According to r2SCAN+rVV10, Ni on Nb(110) in pseudomorphic registry (remark: this method missed its lab check on wetting) has an energy per atom to add monolayer 1 from the unstrained bulk metal (negative if it wets) of 0.02 eV, an energy per atom to add monolayer 2 from the unstrained bulk metal of 0.60 eV, an energy per atom to add monolayer 3 from the unstrained bulk metal of 0.51 eV, a change in surface energy from the first monolayer, against the bulk metal of 0.04 J/m², a binding energy per atom of the first monolayer against free atoms (positive if bound) of 4.83 eV and an energy per atom to bury the first monolayer under the substrate's top layer of 0.27 eV. At the rev-vdW-DF2 level, Ti on Hf(0001) in pseudomorphic registry (remark: the same calculation in r2SCAN+rVV10 missed its lab check on wetting) shows an energy per atom to add monolayer 1 from the unstrained bulk metal (negative if it wets) of 0.20 eV, an energy per atom to add monolayer 2 from the unstrained bulk metal of 0.10 eV, an energy per atom to add monolayer 3 from the unstrained bulk metal of 0.15 eV, a change in surface energy from the first monolayer, against the bulk metal of 0.37 J/m², a binding energy per atom of the first monolayer against free atoms (positive if bound) of 5.18 eV and an energy per atom to bury the first monolayer under the substrate's top layer of -0.10 eV. At the GGA-PBEsol level, Nb on Rh(110) in pseudomorphic registry (remark: the same calculation in r2SCAN+rVV10 missed its lab check on wetting) shows an energy per atom to add monolayer 1 from the unstrained bulk metal (negative if it wets) of -0.64 eV, an energy per atom to add monolayer 2 from the unstrained bulk metal of 0.24 eV, an energy per atom to add monolayer 3 from the unstrained bulk metal of 0.22 eV, a change in surface energy from the first monolayer, against the bulk metal of -1.01 J/m² and an energy per atom to bury the first monolayer under the substrate's top layer of -0.70 eV. According to r2SCAN+rVV10, pseudomorphic Zn on Ag(100) (remark: this method missed its lab check on wetting) has an energy per atom to add monolayer 1 from the unstrained bulk metal (negative if it wets) of 0.04 eV, an energy per atom to add monolayer 2 from the unstrained bulk metal of -0.04 eV, an energy per atom to add monolayer 3 from the unstrained bulk metal of 0.05 eV, a change in surface energy from the first monolayer, against the bulk metal of 0.09 J/m², a binding energy per atom of the first monolayer against free atoms (positive if bound) of 1.64 eV and an energy per atom to bury the first monolayer under the substrate's top layer of -0.15 eV. At the r2SCAN+rVV10 level, pseudomorphic Ag on Al(111) (remark: this method missed its lab check on wetting) shows an energy per atom to add monolayer 1 from the unstrained bulk metal (negative if it wets) of 0.03 eV, an energy per atom to add monolayer 2 from the unstrained bulk metal of 0.01 eV, an energy per atom to add monolayer 3 from the unstrained bulk metal of 0.02 eV, a change in surface energy from the first monolayer, against the bulk metal of 0.08 J/m², a binding energy per atom of the first monolayer against free atoms (positive if bound) of 3.14 eV and an energy per atom to bury the first monolayer under the substrate's top layer of -0.02 eV. At the GGA-PBEsol level, Os on Au(111) in pseudomorphic registry (remark: the same calculation in r2SCAN+rVV10 missed its lab check on wetting) shows an energy per atom to add monolayer 1 from the unstrained bulk metal (negative if it wets) of 2.29 eV, an energy per atom to add monolayer 2 from the unstrained bulk metal of -0.34 eV, an energy per atom to add monolayer 3 from the unstrained bulk metal of 0.14 eV, a change in surface energy from the first monolayer, against the bulk metal of 5.08 J/m², a binding energy per atom of the first monolayer against free atoms (positive if bound) of 7.17 eV and an energy per atom to bury the first monolayer under the substrate's top layer of -0.62 eV. According to GGA-PBEsol, Pt on Nb(110) in pseudomorphic registry (remark: the same calculation in r2SCAN+rVV10 missed its lab check on wetting) has an energy per atom to add monolayer 1 from the unstrained bulk metal (negative if it wets) of -1.02 eV, an energy per atom to add monolayer 2 from the unstrained bulk metal of 0.40 eV, an energy per atom to add monolayer 3 from the unstrained bulk metal of 0.20 eV, a change in surface energy from the first monolayer, against the bulk metal of -2.17 J/m² and an energy per atom to bury the first monolayer under the substrate's top layer of 0.42 eV. At the GGA-PBEsol level, V on Fe(110) in pseudomorphic registry (remark: the same calculation in r2SCAN+rVV10 missed its lab check on wetting) shows an energy per atom to add monolayer 1 from the unstrained bulk metal (negative if it wets) of -0.03 eV, an energy per atom to add monolayer 2 from the unstrained bulk metal of -0.12 eV, an energy per atom to add monolayer 3 from the unstrained bulk metal of 0.05 eV, a change in surface energy from the first monolayer, against the bulk metal of -0.10 J/m² and an energy per atom to bury the first monolayer under the substrate's top layer of -0.24 eV.